Formula	System	Theory	Remark	Result
loss of one H atom from adsorbed NH$_2$ to the Rh(211) surface, leaving NH* and H*	-	harmonic transition-state theory on r²SCAN+rVV10//rev-vdW-DF2	the same calculation in rev-vdW-DF2 missed its lab check on barriers; the slab's lower magnetic state isn't used	log10 k$_{fwd}$ (s⁻¹) at 200 °C 1.7; log10 k$_{fwd}$ (s⁻¹) at 300 °C 3.7; log10 k$_{fwd}$ (s⁻¹) at 400 °C 5.2; log10 of the site-normalized backward rate constant in s⁻¹ at unit coverages, 300 °C 4.0
reaction iPr-amd* → CH3CH(CH2)NC(CH3)NCH(CH3)CH3* + H* on Al/Co-terminated CoAl(110)	iPr-amd: N,N'-diisopropylacetamidinate	harmonic transition-state theory on RPBE//rev-vdW-DF2	the program warned about an electronic state	log10 k$_{fwd}$ (s⁻¹) at 200 °C 9.7; log10 k$_{fwd}$ (s⁻¹) at 300 °C 10.3; log10 k$_{fwd}$ (s⁻¹) at 400 °C 10.7; log10 of the site-normalized backward rate constant in s⁻¹ at unit coverages, 300 °C 4.2
ring opening of adsorbed cyclo[CCCHCHCH] to adsorbed CHCHCCCH on the mixed Co/Si-terminated CoSi(100) surface	-	harmonic transition-state theory on RPBE//rev-vdW-DF2	the saddle has no imaginary mode on a rigid slab	log10 k$_{fwd}$ (s⁻¹) at 200 °C -0.3; log10 k$_{fwd}$ (s⁻¹) at 300 °C 2.1; log10 k$_{fwd}$ (s⁻¹) at 400 °C 3.8; base-10 logarithm of the reverse reaction rate constant in s⁻¹ at 300 °C 1.8
*CH$_3$NH$_2$ → *CH$_3$ + *NH$_2$ on the Si-terminated (110) facet of Mo$_3$Si	-	harmonic transition-state theory on r²SCAN+rVV10//rev-vdW-DF2	the same calculation in rev-vdW-DF2 missed its lab check on barriers	log10 k$_{fwd}$ (s⁻¹) at 200 °C -9.1; log10 k$_{fwd}$ (s⁻¹) at 300 °C -5.1; log10 k$_{fwd}$ (s⁻¹) at 400 °C -2.3; log10 of the site-normalized backward rate constant in s⁻¹ at unit coverages, 300 °C -11.3; log10 of the reactive sticking coefficient at 300 °C -11.0
loss of one H atom from adsorbed CH$_2$CCH to the Cu(111) surface, leaving CH$_2$CC* and H*	-	harmonic transition-state theory on rev-vdW-DF2	this method missed its lab check on barriers	log10 k$_{fwd}$ (s⁻¹) at 200 °C -0.7; log10 k$_{fwd}$ (s⁻¹) at 300 °C 1.7; log10 k$_{fwd}$ (s⁻¹) at 400 °C 3.4; log10 of the site-normalized backward rate constant in s⁻¹ at unit coverages, 300 °C 4.9
the reaction Ru(acac)* + H* → Ru* + Hacac* on Ru(10-11)	Hacac: acetylacetone (enol), acac: acetylacetonate	harmonic transition-state theory on r²SCAN+rVV10//rev-vdW-DF2	the same calculation in rev-vdW-DF2 missed its lab check on barriers; close to its periodic image, so may depend on the cell's size; the saddle is only one stage's, and another may be higher; DFT didn't follow the whole path	base-10 logarithm of the per-site forward rate constant in s⁻¹ at 200 °C and unit coverages -4.6; base-10 logarithm of the per-site forward rate constant in s⁻¹ at 300 °C and unit coverages -1.5; base-10 logarithm of the per-site forward rate constant in s⁻¹ at 400 °C and unit coverages 0.7; log10 of the site-normalized backward rate constant in s⁻¹ at unit coverages, 300 °C 6.2
loss of one F atom from adsorbed CF$_4$ to the Ir(111) surface, leaving CF$_3$* and F*	-	harmonic transition-state theory on r²SCAN+rVV10//rev-vdW-DF2	the same calculation in rev-vdW-DF2 missed its lab check on barriers	log10 k$_{fwd}$ (s⁻¹) at 200 °C -8.0; log10 k$_{fwd}$ (s⁻¹) at 300 °C -4.3; log10 k$_{fwd}$ (s⁻¹) at 400 °C -1.7; log10 of the site-normalized backward rate constant in s⁻¹ at unit coverages, 300 °C -6.4; log10 of the reactive sticking coefficient at 300 °C -16.9
CH$_3$NCH* ⟶ CH$_2$NCH* + H* at the Si-terminated (011) facet of IrSi (lattice constants b < a < c)	-	harmonic transition-state theory on RPBE//rev-vdW-DF2	-	log10 k$_{fwd}$ (s⁻¹) at 200 °C -2.5; log10 k$_{fwd}$ (s⁻¹) at 300 °C 0.0; log10 k$_{fwd}$ (s⁻¹) at 400 °C 1.8; log10 of the site-normalized backward rate constant in s⁻¹ at unit coverages, 300 °C 6.1
Ti(C2H5)I3* + H* -> TiI3* + C2H6* step on the Al-terminated Al3Ti(110) slab	-	harmonic transition-state theory on optB88-vdW//rev-vdW-DF2	the same calculation in rev-vdW-DF2 missed its lab check on barriers	base-10 logarithm of the per-site forward rate constant in s⁻¹ at 200 °C and unit coverages 3.7; base-10 logarithm of the per-site forward rate constant in s⁻¹ at 300 °C and unit coverages 5.5; base-10 logarithm of the per-site forward rate constant in s⁻¹ at 400 °C and unit coverages 6.8; log10 of the site-normalized backward rate constant in s⁻¹ at unit coverages, 300 °C -0.9
reaction Cu(Me-amd)* → Cu(CH3NC(CH3)NCH2)* + H* on Al-terminated θ-CuAl2(001)	Me-amd: N,N'-dimethylacetamidinate	harmonic transition-state theory on RPBE//rev-vdW-DF2	the surface itself rearranges	log10 k$_{fwd}$ (s⁻¹) at 200 °C -1.1; log10 k$_{fwd}$ (s⁻¹) at 300 °C 1.0; log10 k$_{fwd}$ (s⁻¹) at 400 °C 2.5; log10 of the site-normalized backward rate constant in s⁻¹ at unit coverages, 300 °C 2.2; log10 of the reactive sticking coefficient at 300 °C 0.0
amidinate ligand loss Al(Me-amd)(CH$_3$)$_2$* → Al(CH$_3$)$_2$* + Me-amd* on mixed Al/Ni-terminated NiAl(110)	Me-amd: N,N'-dimethylacetamidinate	harmonic transition-state theory on rev-vdW-DF2	this method missed its lab check on barriers	log10 k$_{fwd}$ (s⁻¹) at 200 °C 10.2; log10 k$_{fwd}$ (s⁻¹) at 300 °C 10.8; log10 k$_{fwd}$ (s⁻¹) at 400 °C 11.2; log10 of the site-normalized backward rate constant in s⁻¹ at unit coverages, 300 °C 9.6; log10 of the reactive sticking coefficient at 300 °C 0.0
TiSi(210) surface reaction SiI$_2$* → SiI* + I* (Si-terminated slab, cell edges b < c < a)	-	harmonic transition-state theory on rev-vdW-DF2	this method missed its lab check on barriers; a bond is so stretched that an adsorbate may be little more than its pieces	log10 k$_{fwd}$ (s⁻¹) at 200 °C 11.2; log10 k$_{fwd}$ (s⁻¹) at 300 °C 11.4; log10 k$_{fwd}$ (s⁻¹) at 400 °C 11.6
the reaction Ni(dmap)* → Ni(CH3N(CH3)CH2C(CH3)O)* + H* on Ni/Si-terminated NiSi(111)	dmap: 1-dimethylamino-2-propoxide	harmonic transition-state theory on r²SCAN+rVV10//rev-vdW-DF2	the same calculation in rev-vdW-DF2 missed its lab check on barriers; the barrier may be too low, as DFT didn't follow the whole path	log10 k$_{fwd}$ (s⁻¹) at 200 °C -5.8; log10 k$_{fwd}$ (s⁻¹) at 300 °C -2.4; log10 k$_{fwd}$ (s⁻¹) at 400 °C -0.1; log10 of the site-normalized backward rate constant in s⁻¹ at unit coverages, 300 °C -0.2
NHN* → NH* + N* on the Hf/N-terminated HfN(100) surface	-	harmonic transition-state theory on optB88-vdW//rev-vdW-DF2	the same calculation in rev-vdW-DF2 missed its lab check on barriers; the program warned about an electronic state; only an estimate, as no saddle converged	log10 k$_{fwd}$ (s⁻¹) at 200 °C 2.2; log10 k$_{fwd}$ (s⁻¹) at 300 °C 4.2; log10 k$_{fwd}$ (s⁻¹) at 400 °C 5.5; log10 of the site-normalized backward rate constant in s⁻¹ at unit coverages, 300 °C 3.2
MoCl$_5$_ads + SiH$_3$_ads → MoCl$_4$_ads + SiH$_3$Cl_ads over Mo(110)	-	harmonic transition-state theory on RPBE//rev-vdW-DF2	only an estimate, as no saddle converged; further bonds break past the saddle	base-10 logarithm of the per-site forward rate constant in s⁻¹ at 200 °C and unit coverages 5.4; base-10 logarithm of the per-site forward rate constant in s⁻¹ at 300 °C and unit coverages 6.7; base-10 logarithm of the per-site forward rate constant in s⁻¹ at 400 °C and unit coverages 7.5; log10 of the site-normalized backward rate constant in s⁻¹ at unit coverages, 300 °C 1.3
reaction SiHI2* → SiHI* + I* on Si-terminated ZrSi2(021) (axes c < a < b)	-	harmonic transition-state theory on RPBE//rev-vdW-DF2	-	log10 k$_{fwd}$ (s⁻¹) at 200 °C 11.0; log10 k$_{fwd}$ (s⁻¹) at 300 °C 11.3; log10 k$_{fwd}$ (s⁻¹) at 400 °C 11.5; log10 of the site-normalized backward rate constant in s⁻¹ at unit coverages, 300 °C 3.9
CH$_2$C(CH)CH$_2$(a) → CH$_2$C(C)CH$_2$(a) + H(a) on the Si-terminated (112) face of the tetragonal polymorph of MoSi$_2$	-	harmonic transition-state theory on RPBE//rev-vdW-DF2	-	log10 k$_{fwd}$ (s⁻¹) at 200 °C 3.2; log10 k$_{fwd}$ (s⁻¹) at 300 °C 5.1; log10 k$_{fwd}$ (s⁻¹) at 400 °C 6.4; log10 of the site-normalized backward rate constant in s⁻¹ at unit coverages, 300 °C 1.5
AlFI$_3$* dissociation to AlFI$_2$* + I* on the RhAl(110) surface exposing both Al and Rh	-	harmonic transition-state theory on RPBE//rev-vdW-DF2	an adsorbate has partly split; the barrier may be too low, as DFT didn't follow the whole path	log10 k$_{fwd}$ (s⁻¹) at 200 °C 10.9; log10 k$_{fwd}$ (s⁻¹) at 300 °C 11.2; log10 k$_{fwd}$ (s⁻¹) at 400 °C 11.4
reaction NiCp2* + H* → Ni(Cp)* + CpH* on Ni-terminated δ-Ni2Si(100) (axes b < a < c)	-	harmonic transition-state theory on optB88-vdW//rev-vdW-DF2	the same calculation in rev-vdW-DF2 missed its lab check on barriers; the path may rise further; only an estimate, as no saddle converged	base-10 logarithm of the per-site forward rate constant in s⁻¹ at 200 °C and unit coverages 1.8; base-10 logarithm of the per-site forward rate constant in s⁻¹ at 300 °C and unit coverages 3.9; base-10 logarithm of the per-site forward rate constant in s⁻¹ at 400 °C and unit coverages 5.4; log10 of the site-normalized backward rate constant in s⁻¹ at unit coverages, 300 °C -18.6
CH$_2$NH$_2$* → CHNH$_2$* + H* on the Mo/N-terminated β-Mo$_2$N(001) surface	-	harmonic transition-state theory on RPBE//rev-vdW-DF2	the program warned about an electronic state	log10 k$_{fwd}$ (s⁻¹) at 200 °C 4.2; log10 k$_{fwd}$ (s⁻¹) at 300 °C 5.6; log10 k$_{fwd}$ (s⁻¹) at 400 °C 6.7
*Al(CH$_3$)$_2$BrCl → *Al(CH$_3$)BrCl + *CH$_3$ on the Al-terminated (110) facet of Al$_3$Ta	-	harmonic transition-state theory on RPBE//rev-vdW-DF2	only an estimate, as no saddle converged	log10 k$_{fwd}$ (s⁻¹) at 200 °C -0.3; log10 k$_{fwd}$ (s⁻¹) at 300 °C 1.8; log10 k$_{fwd}$ (s⁻¹) at 400 °C 3.3; log10 of the site-normalized backward rate constant in s⁻¹ at unit coverages, 300 °C -1.2
Cl atom transfer from adsorbed SiCl2CH3 to the Si-terminated C54-TiSi2(111) surface, leaving SiClCH3*	-	harmonic transition-state theory on RPBE//rev-vdW-DF2	-	log10 k$_{fwd}$ (s⁻¹) at 200 °C 12.1; log10 k$_{fwd}$ (s⁻¹) at 300 °C 12.2; log10 k$_{fwd}$ (s⁻¹) at 400 °C 12.3; log10 of the site-normalized backward rate constant in s⁻¹ at unit coverages, 300 °C 12.2
the reaction Al(CH3CH(CH2)CH3)2(Me-amd)* → Al(CH3CH(CH2)CH3)2* + Me-amd* on Al-terminated RuAl(100)	Me-amd: N,N'-dimethylacetamidinate	harmonic transition-state theory on r²SCAN+rVV10//rev-vdW-DF2	the same calculation in rev-vdW-DF2 missed its lab check on barriers; no saddle was found on the path	log10 k$_{fwd}$ (s⁻¹) at 200 °C 9.6; log10 k$_{fwd}$ (s⁻¹) at 300 °C 10.4; log10 k$_{fwd}$ (s⁻¹) at 400 °C 11.0; log10 of the site-normalized backward rate constant in s⁻¹ at unit coverages, 300 °C 8.5; log10 of the reactive sticking coefficient at 300 °C 0.0
reaction AlH(iPr-amd)* → AlH* + iPr-amd* on Co(0001)	iPr-amd: N,N'-diisopropylacetamidinate	harmonic transition-state theory on rev-vdW-DF2	this method missed its lab check on barriers	log10 k$_{fwd}$ (s⁻¹) at 200 °C 7.9; log10 k$_{fwd}$ (s⁻¹) at 300 °C 8.8; log10 k$_{fwd}$ (s⁻¹) at 400 °C 9.4; log10 of the site-normalized backward rate constant in s⁻¹ at unit coverages, 300 °C 7.1
elementary step Co(CH$_3$N(CH$_2$)CH$_2$CH$_2$N(CH$_3$)CH$_3$)_ad → Co_ad + CH$_3$N(CH$_2$)CH$_2$CH$_2$N(CH$_3$)CH$_3$_ad on silicon-terminated CoSi$_2$(111)	-	harmonic transition-state theory on r²SCAN+rVV10//rev-vdW-DF2	the same calculation in rev-vdW-DF2 missed its lab check on barriers	log10 k$_{fwd}$ (s⁻¹) at 200 °C 4.4; log10 k$_{fwd}$ (s⁻¹) at 300 °C 5.9; log10 k$_{fwd}$ (s⁻¹) at 400 °C 7.0; log10 of the site-normalized backward rate constant in s⁻¹ at unit coverages, 300 °C 6.6
the reaction Ta(NH3)F* → TaF* + NH3* on N-terminated ε-TaN(10-11)	-	harmonic transition-state theory on rev-vdW-DF2	this method missed its lab check on barriers; the barrier may be too low, as DFT didn't follow the whole path; the saddle is mainly another motion than the bond's breaking	log10 k$_{fwd}$ (s⁻¹) at 200 °C 9.4; log10 k$_{fwd}$ (s⁻¹) at 300 °C 10.0; log10 k$_{fwd}$ (s⁻¹) at 400 °C 10.4; log10 of the site-normalized backward rate constant in s⁻¹ at unit coverages, 300 °C 6.2
surface reaction NH$_3$* + Br* → NH$_2$* + HBr* on the Si-terminated NbSi$_2$(10-12) surface	-	harmonic transition-state theory on optB88-vdW//rev-vdW-DF2	the same calculation in rev-vdW-DF2 missed its lab check on barriers	base-10 logarithm of the per-site forward rate constant in s⁻¹ at 200 °C and unit coverages -0.1; base-10 logarithm of the per-site forward rate constant in s⁻¹ at 300 °C and unit coverages 2.1; base-10 logarithm of the per-site forward rate constant in s⁻¹ at 400 °C and unit coverages 3.7; log10 of the site-normalized backward rate constant in s⁻¹ at unit coverages, 300 °C 8.3
reaction Pt(MeCp)(CH2)(CH3)2* → Pt(MeCp)(CH3)2* + CH2* on Si-terminated PtSi(011) (axes b < a < c)	-	harmonic transition-state theory on rev-vdW-DF2	this method missed its lab check on barriers; the barrier may be far too high, as the path may not begin at the reactant's lowest pose	log10 k$_{fwd}$ (s⁻¹) at 200 °C 0.1; log10 k$_{fwd}$ (s⁻¹) at 300 °C 2.5; log10 k$_{fwd}$ (s⁻¹) at 400 °C 4.2; log10 of the site-normalized backward rate constant in s⁻¹ at unit coverages, 300 °C 0.4
NHN* dissociation to N$_2$* + H* on the TiN(100) surface exposing both N and Ti	-	harmonic transition-state theory on optB88-vdW//rev-vdW-DF2	the same calculation in rev-vdW-DF2 missed its lab check on barriers; the saddle is mainly another motion than the bond's breaking	log10 k$_{fwd}$ (s⁻¹) at 200 °C 7.8; log10 k$_{fwd}$ (s⁻¹) at 300 °C 8.8; log10 k$_{fwd}$ (s⁻¹) at 400 °C 9.5; log10 of the site-normalized backward rate constant in s⁻¹ at unit coverages, 300 °C 1.7